Simulation summary

Q: What does PBEsol give for Cd2BeSeTe2 (Imm2) (remark: without LO-TO splitting)?
A: The top zone-centre optical mode is 435 cm^-1.

Task: estimate the PET-OMat-S (machine-learned potential) result for AlB3P2As2 (Cmm2).
Answer: formation energy from the elements -0.06 eV atom⁻¹

Task: estimate the HSE06+D3 result for LiH3O2 (C2/m).
Answer: avg. NN distance (O) 0.985 Å

Task: estimate the SCAN result for Li2TlAsS4 (I-42m).
Answer: calculated minimum vertical band gap 1.798 eV

Task: estimate the PBEsol result for Ga2SbBi (P-4m2).
Answer: stiffness matrix element C44 30.90 GPa, Poisson's ratio (Voigt–Reuss–Hill average) 0.275, speed of sound (longitudinal, polycrystalline) 3.494 km s⁻¹, polycrystalline transverse sound velocity 1.946 km s⁻¹ and θD^el 207.4 K

Q: What does HSE06 give for Li2MgTiSe4 (I-4)?
A: The calculated electronic band gap is 2.91 eV.

Task: estimate the SevenNet-l3i5 (machine-learned potential) result for Sr2CaAlN3 (P4/mmm) (remark: without LO-TO splitting).
Answer: top zone-centre optical mode 1020 cm^-1

Task: estimate the PET-OMAD-S (machine-learned potential) result for MgHg2Zn2S5 (Imm2) (remark: without LO-TO splitting).
Answer: top zone-centre optical mode 378 cm^-1